Computed values

C1 Zr1 (space group No. 225), Ru solute, rich limits from the elemental reference phases or the onset of spontaneous vacancy formation, neglecting secondary compound phases by PBEsol on r²SCAN geometries (remark: the same calculation in r2SCAN missed its lab check; this route is in doubt) → activation energy for Zr-vacancy-mediated diffusion at equilibrium under Zr-rich conditions, referenced to the most stable site 10.10 eV, equilibrium activation energy Q for diffusion via Zr vacancies in the C-rich limit, measured from its lowest-energy site 9.13 eV
ZrN (space group Fm-3m), dissolved Al, rich limits set by the pure elements or spontaneous vacancies, ignoring other compounds by DFT-r2SCAN (remark: this method missed its lab check) → activation energy for Zr-vacancy-mediated diffusion at equilibrium under Zr-rich conditions, referenced to the most stable site 5.93 eV, equilibrium activation energy Q for diffusion via N vacancies in the Zr-rich limit, measured from its lowest-energy site 4.97 eV, equilibrium activation energy Q for diffusion via Zr vacancies in the N-rich limit, measured from its lowest-energy site 3.72 eV, activation energy for N-vacancy-mediated diffusion at equilibrium under N-rich conditions, referenced to the most stable site 11.62 eV
ZrB2 (space group P6/mmm), dissolved Ru, rich limits set by the pure elements or spontaneous vacancies, ignoring other compounds by PBEsol on r²SCAN geometries (remark: the same calculation in r2SCAN missed its lab check; may not be converged with the cell's size; this route is in doubt) → activation energy for Zr-vacancy-mediated diffusion at equilibrium under Zr-rich conditions, referenced to the most stable site 10.57 eV, equilibrium activation energy Q for diffusion via Zr vacancies in the B-rich limit, measured from its lowest-energy site 7.08 eV